Computed values

Within DFT-r2SCAN, the Pd_Co defect in Fe2Co [P-6m2] (substituted fraction x = 1/18) is found to have a density of states within about 0.4 eV of the Fermi level of 0.944 states/eV per atom, a spin polarisation near the Fermi level of -70.67 %, a net spin moment of the cell of 129 μB and a largest spin moment on one atom of 2.858 μB. The neutral Va_O defect (2-fold site) in glaserite-type Rb3NaRu2O8 (supercell of 42 atoms) was studied in N12, where its net spin moment of the cell equals 12 μB and its largest spin moment on one atom equals 1.183 μB. Within DFT (LDA), the neutral K_i defect in K2SrSnBr6 [R3] (supercell of 30 atoms) is found to have a net spin moment of the cell of 0.999 μB and a largest spin moment on one atom of 0.440 μB. The neutral Va_In defect (site 7 of 7) in In7AsSb6 [R3m] (42 atoms per supercell, pure elements as reference) was studied in SevenNet-0 (machine-learned potential), where its defect formation energy equals 1.5 eV. The neutral Va_S defect (site 2 of 4) in TaNb2MoS8 [Pmm2] (24 atoms per supercell, pure elements as reference) was studied in r2SCAN+D3(BJ), where its defect formation energy equals 2.6 eV. Within HSE03, the (10-10) surface of Ta2Fe3Co [P63/mmc] (8.1 Å film) is found to have a computed band gap of 0.0 eV. Within HSE12s, Ti3Al [I4/mmm] is found to have a computed band gap of 0.0 eV. In experiments on Ti3Al (P63/mmc), the band gap is 0 eV (metallic, no gap). Within BEEF-vdW, a neutral Ga vacancy (site 1 of 3) in Y2CoNi3Ga4 [P-4m2] (30-atom cell) is found to have a density of states within about 0.4 eV of the Fermi level of 0.676 states/eV per atom. Hf3TaSiGe [Aem2] was studied in DFT-PBEsol, where its elastic Debye temperature equals 372.3 K. Zr3ZnIn2(1 1 0) surface [P4/mmm] (film thickness 6.5 Å) was studied in DFT-r2SCAN, where its computed band gap equals 0.0 eV. Ti4SnBiN2(11-20) surface [P-6m2] (film thickness 8.0 Å) was studied in DFT (LDA) (remark: doubtful: it includes the strain energy of another functional's geometry), where its surface energy equals 1.7 J/m2. Within rev-vdW-DF2, Sr2ZnGa4Ge3 [P-4m2] is found to have a density of states within about 0.4 eV of the Fermi level of 0.308 states/eV per atom. MgNi2Cu3(0001) surface [R-3m] (film thickness 12.5 Å) was studied in r2SCAN+rVV10, where its work function equals 4.2 eV. The (010) surface of TiRu6Si5 [Cmmm] (6.2 Å film) was studied in r2SCAN+SOC, where its density of states within about 0.2 eV of the Fermi level equals 0.461 states/eV per atom. The (100) surface of NdSF [P4/nmm] (3.9 Å film) was studied in HSE12, where its electron affinity equals 2.8 eV. Within DFT-HSE06, the (10-10) surface of Hf3RhAu2Al3 [P-62m] (17.3 Å film) (remark: doubtful: it includes the strain energy of another functional's geometry) is found to have a surface energy of 2.0 J/m2. Within WC, the Ga_Si defect in WCoGe2Si2 [P4/mmm] (with 12.5% gallium) is found to have a density of states within about 0.4 eV of the Fermi level of 0.321 states/eV per atom. Within DFT-r2SCAN, Sc5SeS5(0 1 0) surface [P-1] (film thickness 5.5 Å) is found to have a density of states within about 0.2 eV of the Fermi level of 0.380 states/eV per atom. Within HSEsol, Pd3Sb2(0 1 0) surface [Ibam] (film thickness 16.3 Å) is found to have a density of states within about 0.2 eV of the Fermi level of 0.313 states/eV per atom. HfTiCu(0 0 1) surface [P4/nmm] (film thickness 10.6 Å) was studied in DFT-HSE06, where its work function equals 4.0 eV. Au2Ga2Sb(0001) surface [P63/mmc] (film thickness 12.8 Å) was studied in r2SCAN+SOC, where its surface energy equals 0.7 J/m2. Within DFT-r2SCAN, a neutral La interstitial in La2AsSe [R-3m] (28-atom cell) is found to have a largest shift of a host atom of 0.400 Å. The neutral Va_Sn defect (next to 2 Ag, 1 Au and 3 Pd) in Pd2AuAgSn4 [P2/m] (32 atoms per supercell, pure elements as reference) was studied in DFT-PBEsol, where its defect formation energy equals 2.0 eV. Within DFT-HSE06, the (110) surface of VPd2Zn [P4/mmm] (3.9 Å film) is found to have a computed band gap of 0.0 eV.